DFT results

DFT-LDA run on Hf2RuRh (P4/mmm) finished: cell volume per atom = 16.2 Å3/atom
PET-OMat-S (machine-learned potential) run on LaAlTe2 (Pm), -3.6% uniaxial strain along [001] (remark: without LO-TO splitting) finished: top zone-centre optical mode = 281 cm⁻¹
MACE-MPA-0 (machine-learned potential) run on ScPt2Ga (I-4m2) (remark: without LO-TO splitting) finished: top zone-centre optical mode = 237 cm⁻¹
hybrid DFT (HSE06) run on Na2AcYTe3S (Pm) finished: electron effective mass = 0.48 m_0